DFT results

Compound  Symmetry  Theory  Remark  Result
Mg2Ag3Au3  Immm  r2SCAN meta-GGA  -  partial DOS of Ag 4d states at EF per eV and Ag atom 0.032; partial DOS of Au 5d states at EF per eV and Au atom 0.058
antimony trifluoride (SbF3)  P212121  r2SCAN meta-GGA  -  splitting of the top two valence bands 0.00 eV
VFePdPt  I-4m2  r2SCAN meta-GGA  -  net magnetic moment μ 0.3 μB per atom
MgTeCl6  C2/m  r²SCAN with spin–orbit coupling  -  spin splitting of the valence band 0.00 meV; coefficient α of the SOC-induced valence-band spin splitting 0.00 eV Å; conduction-band spin splitting 0.00 meV; SOC-induced spin-splitting parameter α (conduction band) 0.00 eV Å
BaPd3  R-3m  r2SCAN meta-GGA  metallic, and in good metals electrons carry most of the heat  B/G 3.14; longitudinal sound velocity vL 3.78 km s⁻¹; transverse sound velocity 1.79 km s⁻¹; average elastic wave velocity vm 2.01 km s⁻¹; T_Debye 219 K; minimal lattice thermal conductivity (k_min) 0.55 W/m·K
YMgCu2  Amm2  r2SCAN meta-GGA  -  dNN(Cu–Cu) 2.43 angstrom; NN Mg–Cu separation 2.80 angstrom; NN Y–Cu separation 2.87 angstrom
KNpCl6  P-31c  r²SCAN+rVV10  -  electron mass m* in the basal (ab) plane 5.8 m_0
Ba2CuAsO  P21/m  r²SCAN+rVV10 shifted to the HSE06 gap  -  computed onset–gap separation (E_onset − E_gap) 0.08 eV; direct absorption edge (α = 10 μm⁻¹) 2.16 eV; absorption coefficient at 589 nm from direct transitions 5.3 per μm; limiting efficiency of a 0.5-micrometre-thick solar cell based on the direct absorption spectrum 30.4 %
CrOCl  Pmmn  r²SCAN+U+rVV10  -  NN Cr–O separation 1.98 angstrom; NN Cr–Cl separation 2.33 angstrom
K2MnSnTe4  I-42m  r²SCAN+rVV10  -  average QTAIM atomic volume of K 21.5 Å³; average QTAIM atomic volume of Mn 16.8 Å³; average QTAIM atomic volume of Sn 24.0 Å³; average QTAIM atomic volume of Te 45.4 Å³
SrHg3  P63/mmc  r2SCAN meta-GGA  -  unscreened intraband plasma energy 5.26 eV; minimum unscreened plasma energy over polarizations 4.93 eV; lowest plasmon energy 6.65 eV; Q_LSP (−ε′/ε″) at 633 nm 0.62; percentage of solar radiation absorbed by an opaque slab 31 %; visible light transmission (VLT) through a 10 nm film 38 %
MgAuF6  R-3  r2SCAN meta-GGA  -  atomic volume 13 A^3/atom